1. ClScTe, ultrathin sheet: DFT-PBEsol (remark: doubtful) EA 3.81 eV
2. AlAs2B, ultrathin sheet, fixed AlBP2 cell: DFT-r2SCAN EA 3.40 eV
3. magnesium bromide (MgBr2), ultrathin sheet: DFT-PBEsol EA 2.93 eV
4. GeSe, sheet, -3% biaxial strain in its plane: RPBE (remark: doubtful: it relaxed to a cell whose proportions differ from the given one's by over 8%) EA 3.31 eV
5. WMoS4, sheet: DFT-HSE06 (remark: doubtful: the k-points may have missed a band edge, or a crossing of bands) EA 5.83 eV
6. AgBiCl4, sheet, +4% uniaxial strain along a shortest lattice vector: DFT-r2SCAN EA 4.75 eV
7. HfTiAs2Br2, sheet, +4% biaxial strain in its plane: DFT-HSE06 (remark: doubtful) EA 3.68 eV
8. GeI2LaLu, ultrathin sheet: DFT-PBE (remark: doubtful) EA 4.22 eV
9. BiGeSbTe4, ultrathin sheet, uniaxially strained by +3% along a shortest lattice vector: WC (remark: doubtful) EA 4.53 eV
10. tin selenide (SnSe), ultrathin sheet: PW91 EA 3.45 eV
11. InS, sheet, +1.2% uniaxial strain along a shortest lattice vector: DFT-HSE06 EA 4.11 eV
12. tungsten ditelluride (WTe2), ultrathin sheet: DFT-r2SCAN EA 3.75 eV
13. WMoO4, sheet: DFT-PBEsol EA 5.38 eV
14. SeTeW, ultrathin sheet: DFT-PBEsol EA 3.44 eV
15. tin diselenide (SnSe2), ultrathin sheet: HSE06@PBE EA 5.11 eV
16. molybdenum ditelluride (MoTe2), ultrathin sheet, uniaxially strained by +4.8% along a shortest lattice vector, transverse dimensions unchanged: DFT-PBE EA 4.06 eV